Task: estimate the r²SCAN+rVV10 result for the reaction Si-C + HCl → Si-Cl + H-C of one molecule with one Si-C bond in amorphous Si42C10O64 cell representing H-free SiOC with 9 at.% C (at one 1.88 Å bond picked for a low transition state, with the attacked Si bonded to 2 O and 2 C, and the leaving C to 4 Si at angles of 87°, 109° and 139° to the bond, at the transition state) (remark: the glass is a bond-switching model).
Answer: distance from the attacked Si to the leaving C 2.26 Å, distance from the attacked Si to the molecule's Cl 2.63 Å, distance from the molecule's Cl to the transferred H 1.81 Å and distance from the leaving C to the transferred H 1.18 Å

Q: What does r²SCAN+rVV10 give for the reaction Si-CH3 + CH3OH → Si-OCH3 + CH4 of one molecule with one Si-CH3 bond in organosilicate glass (SiCOH) with one methyl group to each Si (modelled as Si22C22O33H66) (at one 1.85 Å bond picked for a low product, with the attacked Si bonded to 3 O and 1 C, and the leaving C to 3 H and 1 Si at angles of 111°, 111° and 112° to the bond, with the molecule beside it, before it reacts) (remark: the glass is a bond-switching model)?
A: The distance from the attacked Si to the leaving C is 1.83 Å, the distance from the attacked Si to the molecule's O is 4.29 Å, the distance from the molecule's O to the transferred H is 0.97 Å and the distance from the leaving C to the transferred H is 3.26 Å.